Simulation summary

1. Cr4ZnC2As [P-6m2]: DFT (r2SCAN) log moment slope with log volume 1.22, hydrostatic bulk modulus 129 GPa
2. VW4Ir5 [P4/mmm]: DFT (r2SCAN) log moment slope with log volume 10.3, hydrostatic bulk modulus 341 GPa